DFT results

hydroxylated α-Al2O3(0001), with 15.3 bridging OH per nm², reaction O-H* + O-Ta(OH)4* → (O)2Ta(OH)3* + H2O (condensation; following O-H* + TaCl5 → O-TaCl4* + HCl and then O-TaCl4* + H2O → O-TaCl3(OH)* + HCl and then O-TaCl3(OH)* + H2O → O-TaCl2(OH)2* + HCl and then O-TaCl2(OH)2* + H2O → O-TaCl(OH)3* + HCl and then O-TaCl(OH)3* + H2O → O-Ta(OH)4* + HCl; the grafted Ta is bonded to one O and two OH of the surface), 1.37 nm² cell by transition-state theory on r2SCAN+rVV10 (remark: not checked against measurements; the products lie above the transition state) => log10 of the barrier-crossing rate constant (k in s⁻¹) at 100 °C 7.2, log10 of the barrier-crossing rate constant (k in s⁻¹) at 200 °C 8.4, log10 of the barrier-crossing rate constant (k in s⁻¹) at 300 °C 9.1, log10 of the barrier-crossing rate constant (k in s⁻¹) at 400 °C 9.7
cadmium(II) telluride (CdTe), Alᵢ center, under the most favourable growth conditions for the dopant, Δμ_Al = 0 eV relative to the elemental phase by r2SCAN+rVV10 with HSE06 band edges + a hydrogenic model with r2SCAN's band mass (remark: a lower state may be missing; not checked against measurements) => E_f(q = 0, EF = E_VBM) 2.49 eV